Compound, Symmetry, System, Method, Remark, Result
Mo(110) (clean surface), -, "inhibitor layer of (dimethylamino)trimethylsilane (bound by SiMe3(NMe2) → SiC5H14N* + ½ H2), 1.54 nm² slab cell, inhibitor loading 0.7 molecules/nm²", r2SCAN+rVV10, -, fraction of the surface covered by the molecules' van der Waals spheres 0.28; diameter of the widest opening 7.6 Å; mean height of the molecules' top atoms above the surface 5.4 Å
amorphous In-Ga-Zn oxide (In:Ga:Zn = 3:1:1), -, "O atom (bonded to 3 In and 1 Ga; 2.81 Å from the defect) at an O vacancy holding one H (charge +1; as H on metal; the missing O was bonded to 2 In and 2 Zn; nearest metals Zn at 1.8 Å, In at 2.2 Å, Zn at 2.6 Å, In at 3.1 Å and Ga at 3.1 Å)", r2SCAN, such values missed their lab check; a learned potential made the glass, quadrupole coupling C_Q of ¹⁷O 2.04 MHz; field-gradient asymmetry η 0.76
two-atom system of uncharged Rb and Pb in free space, -, "unrestricted formalism, lowest electronic state obtained", scalar-relativistic ωB97M-V, unlike r2SCAN's, net number of unpaired spins (0.6 Å apart) 3; net number of unpaired spins (2.4 Å apart) 1
amorphous SiO2 surface with an OH density of 4.1 nm⁻², -, "reaction O-H* + HfCl4 → O-HfCl3* + HCl at a full inhibitor layer of butyl(dimethylamino)dimethylsilane (bound by SiMe2(nBu)(NMe2) + H* → SiC6H15* + C2H7N; 2.1 per nm²), less one molecule per cell,, 10 Pa gas pressure, 1.45 nm² cell", transition-state theory on rev-vdW-DF2//r2SCAN+rVV10, not checked against measurements; one patch of a glass that a learned potential made; the slab has a lower form; with estimated vibrations, "log10 of the net rate per site in s⁻¹, ignoring competing reactions (150 °C) 2.5; log10 of the net rate per site in s⁻¹, ignoring competing reactions (250 °C) 1.9; log10 of the net rate per site in s⁻¹, ignoring competing reactions (350 °C) 1.5"
gas-phase reaction InEt2(hmds) + H2O → InEt2(OH) + SiMe3(NHSiMe3), -, hmds: bis(trimethylsilyl)amido, transition-state theory on CCSD(T)//PBE0-D3(BJ), not checked against measurements; the saddle lies below the separated products; the reactants first form a complex; the barrier from the reactants' complex may be much higher, log10 of the rate per molecule in s⁻¹ under 100 Pa of the co-reactant (200 °C) 3.6; log10 of the rate per molecule in s⁻¹ under 100 Pa of the co-reactant (300 °C) 3.4; log10 of the rate per molecule in s⁻¹ under 100 Pa of the co-reactant (400 °C) 3.2
bare Ru(0001), -, "Ru atom (bonded to 10 C) of intact adsorbed Ru(EtCp)2, coverage 0.99 per nm²", r2SCAN on r2SCAN+rVV10 geometries, "at best metastable, as a reacted form is lower", Bader charge of Ru (ground state) 0.62 e
the reaction Ir(acac)* → Ir* + acac* on Si-terminated IrSi(011) (axes b < a < c), -, acac: acetylacetonate, harmonic transition-state theory on optB88-vdW//rev-vdW-DF2, "the same calculation in rev-vdW-DF2 missed its lab check on barriers; the barrier may be too low, as DFT didn't follow the whole path", "log10 of the forward rate constant in s⁻¹ (200 °C) 4.3; log10 of the forward rate constant in s⁻¹ (300 °C) 5.8; log10 of the forward rate constant in s⁻¹ (400 °C) 6.8; log10 of the backward rate constant in s⁻¹ (300 °C, per site at unit coverages) 10.0"
Au4 K1 Sn2, I-4c2, after r2SCAN structural relaxation, HSE06, -, ballistic conductance per area (across the (001) plane) 0.479 ×10¹⁵ S/m²; ballistic conductance per area (across the (100) plane) 0.350 ×10¹⁵ S/m²; ballistic conductance per area (across the (110) plane) 0.352 ×10¹⁵ S/m²; ballistic conductance per area (across the (101) plane) 0.445 ×10¹⁵ S/m²; ballistic conductance per area (across the (111) plane) 0.424 ×10¹⁵ S/m²
amorphous InGaZnO4 cooled from the melt at 270 K/ps, -, "Ga atom (bonded to 5 O; to 4 O without the defect; 3.29 Å from the defect) at an O vacancy (charge +2; the missing O was bonded to 2 In, 1 Ga and 1 Zn; nearest metals In at 2.3 Å, Zn at 2.5 Å, In at 3.0 Å, Ga at 3.3 Å and Ga at 3.4 Å)", r2SCAN, "not checked against measurements; a learned potential made the glass; includes a lasting rearrangement of the glass; without the cell's charged background, about 0.2 eV higher per unit of positive charge; with the core hole its sign may differ", initial-state Ga 1s binding-energy shift (relative to its element's mean in the defect-free film) 0.19 eV; initial-state Ga 1s binding-energy shift (relative to the same atom without the defect) -0.04 eV
aqueous cleavage of the Si-O bond of SiF2-O in the ring SiF2O(SiH2O)4 (a cluster model of SiO2) by OH⁻, -, "1 M etchant, 3 more waters treated explicitly, associative channel", ωB97M-V/SMD//B3LYP-D4, this method missed its lab check; the change with temperature is unreliable, "Gibbs energy barrier at 80 °C (largest rise from the reactants or any minimum reached first) 66.8 kJ/mol; log10 of the Eyring rate per bond in s⁻¹ (80 °C, 1 mol/L of etchant) 3.0"
"Si(100)-(2×1), with one H on each dimer atom versus methylated amorphous SiO2 (a model of SiOCH), with 2.8 Si-CH3 and 1.4 OH per nm²", -, "initial uptake of Si2Cl6 after the inhibitor (dimethylamino)trimethylsilane (100 Pa; a full layer wherever it stays), precursor gas at 10 Pa", transition-state theory on r2SCAN+rVV10 (no better than guessing on published processes), "this method missed its lab check on sticking probabilities; first steps on ideal surfaces, not a film's selectivity; one patch of a glass that a learned potential made; the limits are for a further step that takes 1 s or no time; the slab may have a lower form; this approach missed its lab check on selectivity; uptake on SiOCH may be too low", lower limit of log10 of the uptake rate on H-terminated Si over that on SiOCH (250 °C) -4.1; lower limit of log10 of the uptake rate on H-terminated Si over that on SiOCH (400 °C) -3.0; lower limit of log10 of the uptake rate on H-terminated Si over that on SiOCH (550 °C) -2.2; upper limit of log10 of the uptake rate on H-terminated Si over that on SiOCH (250 °C) -1.0; upper limit of log10 of the uptake rate on H-terminated Si over that on SiOCH (400 °C) -0.5; upper limit of log10 of the uptake rate on H-terminated Si over that on SiOCH (550 °C) -0.2
(110) face of copper with one tantalum atom incorporated substitutionally in its first atomic layer, -, -, rev-vdW-DF2, -, height of Ta above the clean surface's top atoms 0.13 Å; displacement of Ta from the lattice site 0.13 Å; distance from Ta to the nearest Cu 2.56 Å; Bader charge of Ta 0.82 e; largest displacement of a host atom 0.04 Å
"a 4-atom Mn cluster on bare cubic TaN(100), distorted", -, unreacted with the surface, r2SCAN+rVV10, "this method missed its lab check; rests on an intact structure that is metastable against reacting with the surface; the slab's magnetism may be an artefact; a soft, vacancy-free slab, unlike the real crystal", energy of the heaped or upright form less the flat-lying form 0.98 eV
"SiH2(OH)–OSiH3 + F⁻ reaction in water (Si–O cleavage, cluster model of HSQ)", -, "1 M etchant, 3 more waters treated explicitly, associative channel", DLPNO-CCSD(T)/CBS//B3LYP-D4 plus ωB97M-V/SMD solvation, this method missed its lab check, "Gibbs energy of the reactant complex relative to the separated reactants (25 °C) 28.3 kJ/mol; Gibbs energy of the first transition state relative to the separated reactants (Si-F forms, 25 °C) 50.7 kJ/mol; Gibbs energy of the intermediate relative to the separated reactants (adduct, 25 °C) 24.5 kJ/mol; Gibbs energy of the product complex relative to the separated reactants (25 °C) 37.5 kJ/mol"
amorphous indium zinc oxide (In:Zn = 1:1 in atomic ratio) with interstitial oxygen, -, "average over sites, Fermi energy at the conduction band bottom, with respect to ½O2", HSE06, "a learned potential made the glass; not checked against measurements, and a related check on crystals missed", formation energy (charge 0) 0.83 eV; formation energy (charge -2) -0.29 eV
gas-phase reaction [Al(iBu)3]2 → 2 Al(iBu)3, -, -, a collision-limit estimate on r2SCAN-D4//PBE0-D3(BJ), not checked against measurements, log10 of an upper bound on the high-pressure rate constant in s⁻¹ (200 °C) 12.8